Simulation summary

bixbyite yttrium(III) oxide, Hf(Y)-O(i) pair, charge 0, spin 1/2, on the Y site with 6 O at a mean 2.28 Å, about C1 symmetry, nucleus: O with 4 Y at 2.23 to 2.32 Å, 2.82 Å from the atom with the most spin by PBEsol on HSE06 geometries (remark: this charge is never the stable one) => isotropic ¹⁷O hyperfine constant A_iso -4.13 MHz, ¹⁷O dipolar hyperfine coupling T (A∥ = a_iso + 2T) -6.22 MHz, ¹⁷O CQ -0.68 MHz, local spin population from Voronoi analysis 0.039 electrons
ScF3 bulk phase [Pm-3m], etch reaction ScF3(s) + NH3(g) → ScF2(NH2)(g) + HF(g) by RPBE//r²SCAN+rVV10 (remark: only r2SCAN+rVV10 has a lab check's verdict) => energy of the overall reaction per atom removed 3.74 eV